Calculated properties

| Crystal | System | Functional | Remark | Result |
|---|---|---|---|---|
| (001)-oriented TiO2/HfO2 superlattice in the rutile structure | space group C2/m, 5 cation layers alternating with 1, stress-free, rutile prototype axes with b ≥ a | PBEsol | the same calculation in r2SCAN+rVV10 missed its lab check; the rutile cell can't hold a distortion that may lower it; undoped rutile TiO2 comes out much too soft | soft-mode frequency ωs in the a direction 44 cm^-1; soft-mode frequency along the b axis 44 cm^-1; soft phonon frequency for polarization along c 36 cm^-1; a-axis soft-mode contribution normalized to the a-axis ionic dielectric constant 0.41; soft-mode fraction of the ionic dielectric constant along b 0.41; relative weight of the soft mode in the phonon part of the permittivity (E ∥ c) 0.90 |
| rutile TiO2 with 2 Al for Ti and 1 O vacancy in 16 formula units | lowest arrangement found, (001) film at +2% biaxial strain, space group Cm, the ideal rutile cell's axes a ≤ b | LDA | the same calculation in r2SCAN+rVV10 missed its lab check; the rutile cell can't hold a distortion that may lower it; the cell is polar, so this may be a frozen ferroelectric's response; r2SCAN+rVV10 missed a lab check of how strain shifts anatase's soft mode; undoped rutile TiO2 comes out much too soft | soft-mode frequency ωs in the a direction 44 cm^-1; soft-mode frequency along the b axis 44 cm^-1; soft phonon frequency for polarization along c 44 cm^-1; a-axis soft-mode contribution normalized to the a-axis ionic dielectric constant 0.56; soft-mode fraction of the ionic dielectric constant along b 0.56; relative weight of the soft mode in the phonon part of the permittivity (E ∥ c) 0.48 |
| anatase TiO2:Sc,Sb (2 Sc and 2 Sb at Ti sites, 8-formula-unit cell) | lowest in energy of the arrangements tried, cell shape and volume relaxed, space group P2221, parent anatase cell axes with a ≤ b | PBEsol | the same calculation in r2SCAN+rVV10 missed its lab check | soft-mode frequency ωs in the a direction 280 cm^-1; soft-mode frequency along the b axis 280 cm^-1; soft phonon frequency for polarization along c 187 cm^-1; a-axis soft-mode contribution normalized to the a-axis ionic dielectric constant 0.19; soft-mode fraction of the ionic dielectric constant along b 0.19; relative weight of the soft mode in the phonon part of the permittivity (E ∥ c) 0.10 |
| RP-structured Sr5Ti4O13 | (001) film clamped to the lattice of SrRuO3, space group Ccc2, the ideal Ruddlesden-Popper cell's axes a ≤ b | r2SCAN+rVV10 | this method missed its lab check; functionals disagree on whether it's polar; the cell is polar, so this may be a frozen ferroelectric's response; its symmetry isn't settled; r2SCAN+rVV10 missed a lab check of how strain shifts anatase's soft mode | soft-mode frequency ωs in the a direction 33 cm^-1; soft-mode frequency along the b axis 33 cm^-1; soft phonon frequency for polarization along c 174 cm^-1; a-axis soft-mode contribution normalized to the a-axis ionic dielectric constant 0.62; soft-mode fraction of the ionic dielectric constant along b 0.62; relative weight of the soft mode in the phonon part of the permittivity (E ∥ c) 0.16 |
| 4-formula-unit SrTiO3 perovskite supercell with 1 Zr substituted for Ti | (001) layer biaxially strained by -1%, P1 space group, pseudocubic a axis no longer than b | LDA | the same calculation in r2SCAN+rVV10 missed its lab check; for one orientation of the dopants; the cell is polar, so this may be a frozen ferroelectric's response; r2SCAN+rVV10 missed a lab check of how strain shifts anatase's soft mode; omits the quantum motion that keeps real SrTiO3 non-polar | soft-mode frequency ωs in the a direction 34 cm^-1; soft-mode frequency along the b axis 33 cm^-1; soft phonon frequency for polarization along c 169 cm^-1; a-axis soft-mode contribution normalized to the a-axis ionic dielectric constant 0.17; soft-mode fraction of the ionic dielectric constant along b 0.16; relative weight of the soft mode in the phonon part of the permittivity (E ∥ c) 0.17 |
| rutile TiO2 with 2 Nd for Ti and 1 O vacancy in 12 formula units | lowest arrangement found, stress-free, space group P1, the ideal rutile cell's axes a ≤ b | r2SCAN+rVV10 | this method missed its lab check; the rutile cell is partly reconstructed; the rutile cell can't hold a distortion that may lower it; the cell is polar, so this may be a frozen ferroelectric's response; undoped rutile TiO2 comes out much too soft | soft-mode frequency ωs in the a direction 188 cm^-1; soft-mode frequency along the b axis 65 cm^-1; soft phonon frequency for polarization along c 357 cm^-1; a-axis soft-mode contribution normalized to the a-axis ionic dielectric constant 0.24; soft-mode fraction of the ionic dielectric constant along b 0.09; relative weight of the soft mode in the phonon part of the permittivity (E ∥ c) 0.11 |
| anatase cell of 8 TiO2 units with Zn occupying 1 of the Ti sites and 1 of the interstitial sites | lowest in energy of the arrangements tried, cell shape and volume relaxed, space group P1, parent anatase cell axes with a ≤ b | LDA | the same calculation in r2SCAN+rVV10 missed its lab check; the cell is polar, so this may be a frozen ferroelectric's response | soft-mode frequency ωs in the a direction 95 cm^-1; soft-mode frequency along the b axis 216 cm^-1; soft phonon frequency for polarization along c 360 cm^-1; a-axis soft-mode contribution normalized to the a-axis ionic dielectric constant 0.10; soft-mode fraction of the ionic dielectric constant along b 0.13; relative weight of the soft mode in the phonon part of the permittivity (E ∥ c) 0.09 |
| perovskite BaZrO3 | (110) film at 0% biaxial strain, space group C2/c, pseudocubic axes a ≤ b | r2SCAN+rVV10 | this method missed its lab check; its symmetry isn't settled; r2SCAN+rVV10 missed a lab check of how strain shifts anatase's soft mode | soft-mode frequency ωs in the a direction 112 cm^-1; soft-mode frequency along the b axis 114 cm^-1; soft phonon frequency for polarization along c 112 cm^-1; a-axis soft-mode contribution normalized to the a-axis ionic dielectric constant 0.13; soft-mode fraction of the ionic dielectric constant along b 0.50; relative weight of the soft mode in the phonon part of the permittivity (E ∥ c) 0.39 |
| anatase-phase TiO2 with 1 Sr substituted for Ti and 2 H inserted interstitially in a cell of 16 formula units | lowest in energy of the arrangements tried, cell shape and volume relaxed, space group C2, parent anatase cell axes with a ≤ b | PBEsol | the same calculation in r2SCAN+rVV10 missed its lab check | soft-mode frequency ωs in the a direction 250 cm^-1; soft-mode frequency along the b axis 250 cm^-1; soft phonon frequency for polarization along c 281 cm^-1; a-axis soft-mode contribution normalized to the a-axis ionic dielectric constant 0.24; soft-mode fraction of the ionic dielectric constant along b 0.24; relative weight of the soft mode in the phonon part of the permittivity (E ∥ c) 0.16 |
| perovskite phase of SrGeO3 | SG I4/mcm, σij = 0, pseudocubic a ≤ b ≤ c | PBEsol | the same calculation in r2SCAN+rVV10 missed its lab check; its symmetry isn't settled | soft-mode frequency ωs in the a direction 173 cm^-1; soft-mode frequency along the b axis 173 cm^-1; soft phonon frequency for polarization along c 250 cm^-1 |
| Al/Ta co-substituted rutile TiO2 (1 Al and 1 Ta per 8 f.u., each replacing one Ti) | most stable structure found, monoclinic Cm, (110) film epitaxially constrained to IrO2, axes referred to ideal rutile with a ≤ b | r2SCAN+rVV10 | this method missed its lab check; for one orientation of the dopants; the cell is polar, so this may be a frozen ferroelectric's response; r2SCAN+rVV10 missed a lab check of how strain shifts anatase's soft mode; undoped rutile TiO2 comes out much too soft | soft-mode frequency ωs in the a direction 29 cm^-1; soft-mode frequency along the b axis 29 cm^-1; soft phonon frequency for polarization along c 65 cm^-1; a-axis soft-mode contribution normalized to the a-axis ionic dielectric constant 0.45; soft-mode fraction of the ionic dielectric constant along b 0.45; relative weight of the soft mode in the phonon part of the permittivity (E ∥ c) 0.46 |
| coherent periodic TiO2/HfO2 multilayer in the anatase structure with (001)-oriented layers | alternating 3 and 1 cation layers, stress-free, space group P-421m, axes of the ideal anatase cell with a ≤ b | LDA | the same calculation in r2SCAN+rVV10 missed its lab check; functionals disagree on whether it's polar | soft-mode frequency ωs in the a direction 18 cm^-1; soft-mode frequency along the b axis 18 cm^-1; soft phonon frequency for polarization along c 340 cm^-1; a-axis soft-mode contribution normalized to the a-axis ionic dielectric constant 0.89; soft-mode fraction of the ionic dielectric constant along b 0.89; relative weight of the soft mode in the phonon part of the permittivity (E ∥ c) 0.31 |